DFT results

formula  symmetry  method  remark  result
PmBr2Cl  Cmcm  HSE06  4f levels left out  calculated minimum direct energy gap 4.32 eV
CaPdPt<sub>2</sub>O<sub>6</sub>  #65  GW (G0W0@r2SCAN)  -  calculated minimum direct energy gap 1.46 eV; Z factor at the valence band edge 0.72; quasiparticle weight at the conduction band minimum 0.73; calculated energy gap including spin-orbit interaction 1.47 eV; calculated minimum vertical band gap in the presence of SOC 1.47 eV